DFT results

When As substituting for Fe in L12 Fe3Pt in Pm-3m (1 in 24) is calculated with DFT (r2SCAN) (remark: doubtful: the cells may differ in a second way, such as a distortion that only some of them made, so their differences needn't come from the stated change), the substitutional energy is 0.03 eV.
We ran DFT (r2SCAN) on a (0 1 0)-oriented surface of Al$_{3}$PAs$_{2}$ in Imm2 (6.0 Å film) and found that its calculated energy band gap is 0.76 eV.